First-principles data

[PBE] TiNbGe2 [Cmmm], (010) surface, 4.7 Å film (remark: doubtful: it includes the strain energy of another functional's geometry): surface energy γ = 0.92 J/m2
[PBE] hexagonal WPb2 [P6_222]: near-Fermi-level density of states (DOS, window half-width ≈ 0.2 eV) = 0.676 states/eV per atom
[PBEsol] tetragonal MgFe2O3(001) slab [I4/mmm], 6.4 Å film: E_vac − E_F = 3.17 eV
[MACE-MPA-0 (machine-learned potential)] Ni, neutral hydrogen interstitial (H(i)), 27-atom cell, from the pure elements: formation energy = 0.00 eV